Computed values

At the HSE06 on r2SCAN geometries level, an O atom (bonded to 1 In, 1 Ga and 1 Zn; 3.73 Å from the defect) at interstitial H (charge +1; as a hydroxyl; nearest metals Ga at 2.4 Å, Zn at 2.4 Å, Zn at 2.5 Å, Zn at 2.8 Å and Ga at 2.9 Å) in amorphous InGaZnO4 (remark: such values missed their lab check; a learned potential made the glass) shows a C_Q(¹⁷O) of -3.13 MHz.